First-principles data

Compound  Space group  Theory  Vibrational free energy (50 K) [meV/atom]  Vibrational free energy (100 K) [meV/atom]  Vibrational free energy (200 K) [meV/atom]  Vibrational free energy (298 K) [meV/atom]  Vibrational free energy (600 K) [meV/atom]  Vibrational free energy (1000 K) [meV/atom]
PbAl2O4  Ama2  r2SCAN meta-GGA  76  74  64  46  -40  -208
CdGe2O5  P-1  r2SCAN meta-GGA  72  70  62  46  -38  -204
NiSnTeO6  P-31c  r2SCAN+U  74  73  66  53  -22  -177
CuRuF7  Imma  r2SCAN meta-GGA  55  52  37  14  -93  -293
CaMoF5  C2/c  r2SCAN+U  48  45  31  8  -102  -305
Ba2CaCu3F14  C2/c  r2SCAN meta-GGA  48  45  32  10  -98  -299
CaAs2  P21/m  r2SCAN meta-GGA  28  23  3  -29  -170  -417
Sr3Cu2Fe2O5S2  I4/mmm  r2SCAN meta-GGA  45  42  27  2  -113  -323
Sc4S3  Cmmm  r2SCAN meta-GGA  44  42  29  7  -101  -303
CrGa4  Im-3m  r2SCAN meta-GGA  35  31  14  -14  -141  -369
Sr3Al2P4  Pnnm  r2SCAN+rVV10  39  37  21  -4  -122  -338
CrPSeS3  C2/m  r2SCAN+rVV10  48  45  32  9  -100  -302
Ba2Co(AsO4)2  P-1  r2SCAN+U  64  61  48  27  -73  -261
Nd3Si2O8Cl  Pnma  r2SCAN meta-GGA  73  72  62  45  -41  -210
Ca4As2Te  Fd-3m  r2SCAN+rVV10  27  22  -1  -34  -180  -433
LaBiO4  P2_1/c  r2SCAN meta-GGA  55  53  41  21  -79  -269
Mg14NiCoO16  Pmmm  r2SCAN+U  73  72  68  56  -13  -160
Sr3SiO5  P4/ncc  r2SCAN meta-GGA  63  61  48  28  -71  -257
Sn(SeO3)2  Pa-3  r2SCAN meta-GGA  70  67  56  37  -56  -233
BaSeO4  I4_1/a  r2SCAN meta-GGA  66  62  48  26  -78  -270
rock-salt PbTe  Fm-3m  r2SCAN+rVV10  10  -1  -40  -91  -293  -620
Bi8Te3  R-3m  r2SCAN+rVV10  12  1  -36  -85  -280  -599
BaMgSnSb2  Cmc2_1  r2SCAN+rVV10  19  11  -18  -59  -229  -514
rock salt AgBr  Fm-3m  r2SCAN meta-GGA  11  1  -37  -86  -282  -602
NaYSiS4  P2_1  r2SCAN meta-GGA  42  39  23  -3  -124  -341
CsTiCl3  C2/m  r2SCAN+U+rVV10  26  21  -3  -39  -189  -449
ZrCu2Zn  Fm-3m  r2SCAN meta-GGA  27  23  2  -30  -173  -421
Sr2PtInO6  P21/c  r2SCAN meta-GGA  54  52  40  19  -82  -273
Y2SiO5  P2_1/c  r2SCAN meta-GGA  76  75  67  52  -28  -187
delta-Y2S3  P21/m  r2SCAN meta-GGA  36  33  18  -9  -131  -352
La2GaAlO6  C2/m  r2SCAN meta-GGA  64  62  53  36  -52  -225
pyrochlore In2Ge2O7  -  r2SCAN meta-GGA  71  70  61  46  -37  -201